First-principles data

CCSD(T)//ωB97X-D3(BJ) predicts that the SiCl2(SH) + Cl channel of gas-phase SiCl3(SH) dissociation (remark: not checked against measurements) has a bond dissociation energy at 0 K of 4.64 eV.

r2SCAN with half a core hole gives an O atom (neighbours Ga at 1.85 Å (which has 4 O), Zn at 1.89 Å (3 O), Zn at 1.98 Å (4 O); 3.93 Å from the defect) at an O vacancy (charge +2; the missing O was bonded to 2 Ga and 1 Zn; nearest metals Zn at 1.8 Å, Ga at 2.2 Å, Ga at 2.3 Å, Zn at 2.9 Å and Zn at 3.4 Å) in a-InGaZnO4 (broadened by 1 eV, energy scale aligned to the experimental peak of ZnO) (remark: such values missed their lab check; a learned potential made the glass) an onset of the O K-edge absorption (where the cross-section reaches 0.25 Mb) of 531.84 eV, a centroid of the O K-edge absorption (over 528 to 548 eV) of 538.77 eV, a peak energy of the O K-edge absorption (1st of 2 peaks) of 535.8 eV and a peak energy of the O K-edge absorption (2nd of 2 peaks) of 540.8 eV.

ωB97X-D3(BJ) gives gaseous Zr(NH2)2⁻ (doublet, anion of: diamidozirconium) a zero-point energy of 1.260 eV, a lowest harmonic wavenumber of 109 cm-1 and a highest harmonic wavenumber of 3652 cm-1.

r2SCAN on r2SCAN+rVV10 geometries gives an N atom (in C7H11NZr; bonded to 2 C and Zr; accepting an H bond from O) of the adsorbed product of the step O-H* + O-Zr(C5H5)(NMe2)2* → (O)2Zr(C5H5)(NMe2)* + HNMe2 (earlier: ZrCp(NMe2)3 binds at O-H and loses NMe2 as HNMe2) on a-SiO2 (4.1 OH/nm²) (adsorbate coverage of 0.69 per nm²) (remark: one small patch, and a learned potential made the glass; the surface is metastable, as it has a lower form; the product may have lower forms) a Bader charge of N (ground state) of -1.29 e, a Bader charge of N (with the core hole, counting its charge) of -1.21 e and an adsorbate's gain of Bader electrons with the core hole (which overstates the charge transfer) of 0.19.

RPBE//rev-vdW-DF2 predicts that the formation of surface-bound Ta(N(CH3)2)4 and N(CH3)2 fragments from adsorbed Ta(N(CH3)2)5 on the (10-12) face of TaSi2 terminated by Si atoms (remark: this method puts whole depositions too far uphill) has a reaction energy (each species adsorbed separately) of -1.02 eV.

scalar-relativistic r2SCAN predicts that an isolated W⁰–Bi⁰ atom pair (screened-to-unscreened ratio of the internuclear potential, for the lowest state found) (remark: not checked against measurements; lacks spin-orbit coupling, which matters here) has a screening function (1.2 Å apart) of 0.00208, a screening function (1.3 Å apart) of 0.00150, a screening function (1.4 Å apart) of 0.00107, a screening function (1.5 Å apart) of 0.000771, a screening function (1.6 Å apart) of 0.000538 and a screening function (1.8 Å apart) of 0.000231.

PBE0-D3(BJ)/SMD//B3LYP-D4 gives aqueous-phase scission of the germanium–tin bond in GeH2(OH)-SnH3 (a molecular model for GeSn) by HF (1 M etchant, 3 more waters treated explicitly, associative channel, distinct from the lowest-lying path found) (remark: this method missed its lab check; rough, as a constrained structure stands in for a saddle) a Gibbs energy barrier at 25 °C (largest rise from the reactants or any minimum reached first) of 118.7 kJ/mol.

B2GP-PLYP-D3(BJ)//ωB97X-D3(BJ) predicts that gaseous Pd(O2CH)⁺ (singlet, cation of: (formato)palladium) (remark: spin-contaminated) has an electronic energy of the triplet relative to the singlet of 0.28 eV.

r²SCAN gives W at the coincidence interface of Mo(110) with β-Si3N4(0001) (substituting on the most compressed Mo site, one solute atom per 1.05 nm², matched at 15:2 surface cells, rotated by 19.5°, Si3N4 strained by 3.6% and 1.5%) (remark: not checked against measurements; an idealized interface, with no sites tried inside the Si3N4) a segregation energy from a substitutional site in bulk Mo (negative if bound) of 0.11 eV.

PBE0-D3(BJ)/SMD//B3LYP-D4 with no outer waters gives the reaction [Sn(OH)4(H2O)2] + HF ⇌ [SnF(OH)3(H2O)2] + H2O in aqueous solution (remark: not checked against measurements, and ωB97M-V/SMD's mean absolute error on binding constants is 8.1 log units) a log10 of the equilibrium constant at 25 °C of 8.3.

PBE0-D3(BJ)//ωB97X-D3(BJ) gives the dipolar dissociation (DD) channel e⁻ + TiO(OH) → O⁻ + [Ti(OH)]⁺ + e⁻ (gas phase) (remark: not checked against measurements; an electronic state is unsure) a thermochemical threshold energy at 0 K of 11.74 eV.

scalar-relativistic r2SCAN gives an isolated Ni⁰–Ge⁰ atom pair (most stable electronic state found) a highest occupied orbital energy (2 Å apart) of -4.63 eV.

LAK on r2SCAN geometries predicts that an O atom (bonded to 3 Ga; 3.97 Å from the defect) at interstitial H (charge -1; as H on metal; nearest metals Ga at 1.6 Å, Ga at 2.1 Å, Ga at 2.8 Å, Ga at 2.8 Å and Ga at 3.5 Å) in amorphous Ga2O3 (remark: such values missed their lab check; a learned potential made the glass; usually not the lowest form at this charge) has a quadrupole coupling C_Q of ¹⁷O of 6.29 MHz.

B2GP-PLYP-D3(BJ)//ωB97X-D3(BJ) gives the formation of the SiCl(OH)⁺/OH⁻ ion pair in electron collisions with free SiCl(OH)2 molecules (remark: not checked against measurements) a thermochemical threshold energy at 0 K of 11.02 eV.

HSE06-D3(BJ)//r2SCAN+rVV10 gives the reaction ZrCl* + 3 F* → ZrF3Cl(g) at the added Zr atom (originally bonded to 6 F) on β-ZrF4(100) with one extra ZrF4 unit (simulation cell with a 1.54 nm² cross-section parallel to the surface) (remark: not checked against measurements) a desorption energy of the etch product of 1.58 eV.

r²SCAN gives an Ir-for-Al substitution in sapphire (Al2O3) (q = 0) (remark: such values missed their lab check) an initial-state O 1s binding-energy shift from the perfect crystal (mean over 3 atoms 2.0 Å from the defect's centre, the lower in value of 2 sorts there) of 0.25 eV, an initial-state O 1s binding-energy shift from the perfect crystal (mean over 3 atoms 2.0 Å from the defect's centre, the higher in value of 2 sorts there) of 0.61 eV and an initial-state O 1s binding-energy shift from the perfect crystal (mean over 3 atoms 3.2 Å from the defect's centre) of 0.01 eV.

rev-vdW-DF2 predicts that Mo(NH2)(HF)F adsorbed on Mo/N-terminated β-Mo2N(001) has a shortest bond from adsorbate Mo to surface Mo of 2.28 Å, a shortest bond from adsorbate F to surface Mo of 2.13 Å, a shortest bond from adsorbate N to surface Mo of 2.15 Å, a longest Mo-F bond length within the adsorbate of 2.44 Å, a F-H bond length within the adsorbate of 0.98 Å and a Mo-N bond length within the adsorbate of 2.09 Å.

r2SCAN+rVV10 predicts that an O atom (in C5H7O2; bonded to C, and to Si of the surface; accepting an H bond from N; one of 2 alike) of reacted acetylacetone (enol) (split into C5H7O2 (on N and Si) and H (on N)) on bare β-Si3N4(0001) (coverage 0.67 per nm²) (remark: the surface is metastable, as it has a lower form; other products may be lower) has a bond length O-C of 1.49 Å, a bond length O-Si (to the surface) of 1.66 Å, a hydrogen-bond length from H to its acceptor (accepted from N) of 2.24 Å and a height above the adsorbate-free surface's top heavy atom of 1.1 Å.

r2SCAN + harmonic transition-state theory predicts that a C dangling bond (backed by three Si) near the interface of SiO2 on the polar faces of 4H-SiC (0.8 Å into the 4H-SiC from interface 2, the C face, (000-1), of 4H-SiC against SiO2, total charge 0, reaction: C-H + HCl → C-Cl + H2) (remark: one path at one site in one model; only H's modes are counted, with one too many at the saddle; no tunnelling; not checked against measurements) has a kinetic isotope effect on the forward rate, hydrogen over deuterium (at 125 °C) of 1.9, a kinetic isotope effect on the forward rate, hydrogen over deuterium (at 400 °C) of 1.3, a kinetic isotope effect on the reverse rate, hydrogen over deuterium (at 125 °C) of 1.0 and a kinetic isotope effect on the reverse rate, hydrogen over deuterium (at 400 °C) of 1.1.

PBE0-D3(BJ)//ωB97X-D3(BJ) gives the gas-phase dissociative electron attachment e⁻ + SiHEt2 → SiEt2⁻ + H (remark: not checked against measurements) a thermochemical threshold energy at 0 K of 2.23 eV.

rev-vdW-DF2//r2SCAN+rVV10 gives the TiBr4/monoclinic ZrO2(-111) adsorption system, bare surface (molecular adsorption, coverage 0.75 nm⁻²) (remark: not checked against measurements) an adsorption energy (negative if bound) of -2.62 eV.

rev-vdW-DF2//r2SCAN+rVV10 gives the reaction 1/2 Cl2(g) → Cl(surface) on initially bare Ag(100), after adsorbing 9.0 Cl per nm² (1.33 nm² cell) (remark: r2SCAN+rVV10 missed its lab check; a rebuilt layer, which a real surface needn't reach) a mean reaction energy (from zero up to this coverage) of -1.45 eV and a mean reaction energy (from 6.0 per nm² up to this coverage) of -0.81 eV.

optB88-vdW//r2SCAN+rVV10 gives TiCl4 adsorbed on a full inhibitor layer of acetic acid (bound by AcOH → C2H3O2* + ½ H2; 5.6 per nm²) on bare TiN(100) slab (cell footprint 1.78 nm²) (remark: not checked against measurements; the adsorbed precursor is ionized, so this holds only at about one per cell) a molecular adsorption energy (negative if bound) of -0.75 eV.

r2SCAN+rVV10 gives Na/1H-WS2 free-standing monolayer with two adjacent top-face S monovacancies (one Na atom) (relaxed adsorption configuration, approached from below) a Bader charge of Na of 0.90 e, a Hirshfeld moment of Na of 0.00 μB, a net spin moment of 1 μB and a shortest Na-S distance of 2.74 Å.